{"formula": "C24H28B2N4Ni", "sg": "P-1", "xc": "hybrid DFT (HSE06)", "calculated band-gap energy [eV]": 4.10}
{"formula": "defect chalcopyrite zinc indium selenide", "xc": "r2SCAN+rVV10 shifted to the HSE06 gap", "refractive index for 589 nm light polarised normal to the c axis": 2.97, "RI at 589 nm (along c)": 2.92}
{"formula": "tetragonal Bi2NTi4", "sg": "I4/mmm", "xc": "DFT (r2SCAN)", "Bader volume averaged over Ti sites [Å3]": 12.1, "Bader volume averaged over Bi sites [Å3]": 34.8, "Bader volume averaged over N sites [Å3]": 11.4}
{"formula": "tetragonal CrMo8", "sg": "I4/mmm", "xc": "DFT (r2SCAN)", "ρλ product along the least favorable axis [×10⁻¹⁶ Ω m²]": 12.9}